{"compound": "tetragonal NbV₂Ir", "space_group": "P4₂/mmc, #131", "method": "DFT (r2SCAN)", "spectral width of the indefinite-permittivity range [eV]": 0.00, "average interband contribution to Im(ε) in the 800–2500 nm range": 65}
{"compound": "tetragonal Sc₂AgGa₂", "space_group": "P4/mbm, #127", "method": "DFT (r2SCAN)", "spectral width of the indefinite-permittivity range [eV]": 0.00, "average interband contribution to Im(ε) in the 800–2500 nm range": 32}
{"compound": "orthorhombic Y₃Pd₃Zn₈", "space_group": "Immm, #71", "method": "DFT (r2SCAN)", "spectral width of the indefinite-permittivity range [eV]": 0.00, "average interband contribution to Im(ε) in the 800–2500 nm range": 51}
{"compound": "tetragonal Sc₄HfN₄", "space_group": "I4/m, #87", "method": "DFT (r2SCAN)", "spectral width of the indefinite-permittivity range [eV]": 0.00, "average interband contribution to Im(ε) in the 800–2500 nm range": 16}